First-principles data

Task: estimate the rev-vdW-DF2 result for the band of the bend of OH bonded to Si (mixed with the Si-O stretch of OH bonded to Si; motion of the slab's own bonds; one mode per cell) at the reacting site before the step O-H* + SiMe3(NMe2) → O-SiMe3* + HNMe2 on Si$_{0.5}$Ge$_{0.5}$(100), with OH on each dimer's Si and H on its Ge, on alternate sides of the row (cell covering 1.2 square nanometres) (remark: not checked against measurements; one random arrangement of the alloy).
Answer: infrared intensity per cell for polarization perpendicular to the surface 11 km/mol

Task: estimate the PBEsol result for the band of the O-H stretch of weakly hydrogen-bonded OH bonded to Si (the higher in wavenumber of 2 such; 2 modes per cell) at the reacting site before the step O-H* + Si(nPr)Cl3 → O-SiCl3* + C3H8 on (101)-oriented alpha-cristobalite SiO$_{2}$ with 4.9 Q3 Si-OH surface sites per nm² (cell covering 1.6 square nanometres) (remark: not checked against measurements).
Answer: infrared intensity per cell for polarization perpendicular to the surface 3.4 km/mol

Q: What does PBEsol give for the band of the antisymmetric Mo-O stretch of O bonded to Hf and Mo (mixed with the bend of OH bonded to two Hf; the lower in wavenumber of 2 such; one mode per cell) at the reacting site after the step O-H* + O-MoO2Cl* → (O)2MoO2* + HCl (earlier: MoO2Cl2 binds at O-H and loses Cl as HCl) on hydroxylated (-111) surface of monoclinic HfO$_{2}$ with 2.3 terminal OH/nm² and 2.3 bridging OH/nm² (cell covering 1.3 square nanometres) (remark: not checked against measurements; other bonds also changed, which the equation doesn't show; the product may have lower forms)?
A: The infrared intensity per cell for polarization perpendicular to the surface is 8.2 km/mol.

Q: What does rev-vdW-DF2 give for the band of the P-H stretch of PH bonded to Ga, In and P (one mode per cell) at the reacting site before the step PH3(g) + H* → PH2* + H2(g) (at a surface P atom; with one H on each dimer) on In$_{0.5}$Ga$_{0.5}$P(001)-2x2 covered with H (cell covering 1.3 square nanometres) (remark: not checked against measurements)?
A: The infrared intensity per cell for polarization perpendicular to the surface is 2.5 km/mol.

Q: What does rev-vdW-DF2 give for the band of the bend of SH bonded to Si and Zn (the lower in wavenumber of 2 such; one mode per cell) at the reacting site after the step S-H* + SiMe3(NMe2) → S-SiMe3* + HNMe2 on zinc-blende ZnS(110) with 1 ML of H$_{2}$S (one per surface Zn), one-third dissociated into SH and H (cell covering 1.2 square nanometres) (remark: not checked against measurements; the product may have lower forms)?
A: The infrared intensity per cell for polarization perpendicular to the surface is 0.0 km/mol.

Task: estimate the rev-vdW-DF2 result for the band of the in-plane vibration of H bonded to three Ru (the lower in wavenumber of 2 such; one mode per cell) at the reacting site after the step EtSH → SEt* + H* (EtSH dissociates at a bond to H) on clean Ru(0001) surface (cell covering 1.0 square nanometres) (remark: not checked against measurements; the product may have lower forms).
Answer: infrared intensity per cell for polarization perpendicular to the surface 0.0 km/mol

Q: What does rev-vdW-DF2 give for the band of the skeletal bend at CH bonded to two C and Hf (mixed with the skeletal bend at Hf bonded to five C and three N; bend of CH bonded to two C and Hf; the higher in wavenumber of 2 such; 2 modes per cell) at the reacting site after the step N-H* + HfCp(NMe2)3 → N-Hf(C5H5)(NMe2)2* + HNMe2 on β-Si3N4(0001) with 6.0 NH2 and 6.0 NH per nm² (1.5 nm² cell) (remark: not checked against measurements; the product may have lower forms)?
A: The infrared intensity per cell for polarization perpendicular to the surface is 0.1 km/mol.

Task: estimate the PBEsol result for the band of the twist of NH2 bonded to Mo and N (mixed with the rock of NH2 bonded to Mo and N; one mode per cell) at the reacting site after the step N2H4 → NHNH2* + H* (N2H4 dissociates at a bond to H) on Mo(110) with a (2×1) half-layer of O in threefold hollows (cell covering 1.1 square nanometres) (remark: not checked against measurements; the product may have lower forms).
Answer: infrared intensity per cell for polarization perpendicular to the surface 0.0 km/mol

Task: estimate the PBEsol result for the band of the symmetric Si-O stretch of O bonded to C and Si (the higher in wavenumber of 2 such; one mode per cell) at the reacting site after the step Si-H* + SiPh(OMe)3 → Si-SiPh(OMe)2* + MeOH on Si(100)-(2×1)-H phase with all dimers doubly occupied as H–Si–Si–H (cell covering 1.2 square nanometres) (remark: not checked against measurements; the product may have lower forms; rough, from few k-points).
Answer: integrated IR absorption intensity per cell, summed over both in-plane polarisations 93 km/mol

Task: estimate the PBEsol result for the band of the O-H stretch of OH bonded to three Y (one mode per cell) at the reacting site after the step O-H* + MoO2Cl2 → O-MoO2Cl* + HCl on Y$_{2}$O$_{3}$(111) (bixbyite, hydroxylated, 3.1 bridging OH/nm²) (cell covering 1.9 square nanometres) (remark: not checked against measurements; the product may have lower forms; rough, from few k-points).
Answer: integrated IR absorption intensity per cell, summed over both in-plane polarisations 16 km/mol

Task: estimate the PBEsol result for the band of the Si-O stretch of O bonded to Ga and Si (mixed with the Ga-O stretch of O bonded to Ga and Si; one mode per cell) at the reacting site after the step O-H* + SiH3(NiPr2) → O-SiH3* + HNiPr2 on amorphous InGaZnO$_{4}$ with 6.9 OH/nm² (cell covering 1.2 square nanometres) (remark: not checked against measurements; one small patch, and a learned potential made the glass; the product may have lower forms; rough, from few k-points).
Answer: integrated IR absorption intensity per cell, summed over both in-plane polarisations 170 km/mol

Q: What does r2SCAN+rVV10 give for the band of the rock of CH3 bonded to Si (the higher in wavenumber of 2 such; 2 modes per cell) at the reacting site after the step SiMe2(NMe2)2 → SiMe2(NMe2)* + NMe2* on clean (0001) face of α-phase Al$_{2}$O$_{3}$ (cell covering 1.4 square nanometres) (remark: not checked against measurements; other bonds also changed, which the equation doesn't show; the product may have lower forms)?
A: The infrared intensity per cell for polarization perpendicular to the surface is 75 km/mol.

Q: What does PBEsol give for the band of the bend of OH bonded to three La (the highest in wavenumber of 3 such; one mode per cell) at the reacting site before the step O-H* + MoO2Cl2 → O-MoO2Cl* + HCl on hydroxylated (0001) face of La$_{2}$O$_{3}$ in the hexagonal phase with an areal density of 10.0 OH per nm² (cell covering 1.2 square nanometres) (remark: not checked against measurements; one of several forms of this termination)?
A: The infrared intensity per cell for polarization perpendicular to the surface is 0.6 km/mol.

Task: estimate the rev-vdW-DF2 result for the band of the rock of CH3 bonded to Si (the 3rd highest in wavenumber of 3 such; one mode per cell) at the reacting site after the step SiMe3(NMe2) → SiMe3* + NMe2* on bare GaN(10-10) (cell covering 1.0 square nanometres) (remark: not checked against measurements; the product may have lower forms).
Answer: infrared intensity per cell for polarization perpendicular to the surface 0.0 km/mol

Task: estimate the r2SCAN+rVV10 result for the band of the Hf-Cl stretch of Cl bonded to Hf (one mode per cell) at the reacting site after the step O-HfCl3* + H2O → O-HfCl2(OH)* + HCl (earlier: HfCl4 binds at O-H and loses Cl as HCl) on hydroxylated m-ZrO$_{2}$(-111) surface at a bridging OH coverage of 4.5 nm⁻² (cell covering 1.3 square nanometres) (remark: not checked against measurements; the product may have lower forms; less sure, as it couples to atoms that were held).
Answer: infrared intensity per cell for polarization perpendicular to the surface 13 km/mol

Q: What does r2SCAN+rVV10 give for the band of the symmetric Si-C stretch of CH3 bonded to Si (one mode per cell) at the reacting site after the step SiMe3(NMe2) → SiMe3* + NMe2* on bare GaAs(110) (cell covering 1.4 square nanometres) (remark: not checked against measurements; the product may have lower forms)?
A: The infrared intensity per cell for polarization perpendicular to the surface is 3.8 km/mol.